Computed values

compound & symmetry & system & method & remark & top optical phonon [cm⁻¹] \\
\hline
monoclinic barium yttrium oxide (Ba$_2$Y$_2$O$_5$) & C2/m, no. 12 & -3% [100] uniaxial strain & DFT-PBEsol & without LO-TO splitting & 514 \\
tetragonal TiTa$_2$W$_5$ intermetallic & I4/mmm, no. 139 & - & PET-OMat-S (machine-learned potential) & without LO-TO splitting & 267 \\
tetragonal B$_4$CO$_4$ & I$\bar{4}$, no. 82 & at a pressure of 10 GPa & DFT-r2SCAN & without LO-TO splitting & 1215 \\
monoclinic Mg$_2$Hf$_2$AsP$_3$ & Pm, no. 6 & at a pressure of 3 GPa & DFT-PBEsol & without LO-TO splitting & 341 \\
tetragonal ScPtNiZn intermetallic & I$\bar{4}$m2, no. 119 & - & DFT-r2SCAN & without LO-TO splitting & 282 \\
monoclinic Co$_2$Fe intermetallic & C2/c, no. 15 & -1.2% [010] uniaxial strain & DFT-PBEsol & without LO-TO splitting & 310 \\
monoclinic Ca$_2$FeCo$_3$Si$_2$P$_2$ & C2, no. 5 & biaxially strained by +2.4% in the (001) plane, cell otherwise fixed & DFT-PBEsol & without LO-TO splitting & 394 \\
rhombohedral ScAgSSe & R3m, no. 160 & - & DFT-PBEsol & without LO-TO splitting & 346 \\
monoclinic Li$_2$Ga$_2$Se$_3$Te & C2, no. 5 & - & DFT-HSE06 & without LO-TO splitting & 336 \\
cubic YLi$_4$Ag intermetallic & F$\bar{4}$3m, no. 216 & - & DFT-PBEsol & without LO-TO splitting & 540 \\
hexagonal LaZrZn$_6$ intermetallic & P$\bar{6}$m2, no. 187 & - & MACE-MPA-0 (machine-learned potential) & without LO-TO splitting & 175 \\
orthorhombic gold silicide (AuSi) & Pnma, no. 62 & - & DFT-PBEsol & without LO-TO splitting & 325 \\